DFT results

r2SCAN+rVV10 predicts that a full inhibitor layer of (dimethylamino)trimethylsilane (bound by SiMe3(NMe2) → SiC3H9* + C2H6N*, opening a bond of the surface) on amorphous SiO2 with 4.1 × 10¹⁴ F atoms/cm² (supercell area 1.45 nm², surface density 0.7 molecules per nm²) (remark: one more molecule would fit; one patch of a glass that a learned potential made; sensitive to the site; the slab has a lower form; this layer may not form) has a mean d(Si-O) of the bonds to the surface of 1.66 angstrom, a mean Bader charge of the largest adsorbed fragment of a molecule of 0.90 e and a change in cell dipole moment relative to the uninhibited surface, positive with the positive end outward of 0.44 e Å.